Computed values

When Mg₃O₄Sr (Cmmm) is calculated with vdW-DF-cx, the theoretical smallest direct gap is 3.317 eV.

We ran DFT (PBEsol) on ordered Hf₀.₅Ti₀.₅Nb₄ (Cmmm) (+3% biaxial strain in the (010) plane) and found that its longest distance from Nb to its first shell of neighbours is 3.365 Å and its strain normal to the (010) plane is -4.379 %.

When Hf₃O₂S₂Sc (P3m1) is calculated with DFT (r2SCAN), the volume is 14.2 Å³ per atom.

We ran HSE06+D3(BJ) on Cu2VTeS3 (Cm) (+1.5% biaxial strain in the (001) plane) and found that its theoretical band gap is 0.00 eV.

When cubic perovskite KO₃Ta (+1.5% uniaxial strain along [110], other dimensions held) is calculated with DFT (PBEsol), the energy relative to the unstrained cell is 2.942 meV/atom and the uniaxial stress, positive in tension is 5.277 GPa.

We ran hybrid DFT (HSE06) on anatase O₂Ti (I4₁/amd) and found that its theoretical band gap is 3.64 eV. Experimentally, it has a band gap of 3.2 eV (anatase, bulk).

We ran AK13 on CaNaP (P4/nmm) (remark: doubtful) and found that its hole mass (harmonic mean over directions) is 2.362 m_e.

We ran DFT (PBEsol) on F₆InNi (R3̄) (+3% uniaxial strain along [0001]) (remark: doubtful) and found that its volume is 12.5 Å³ per atom.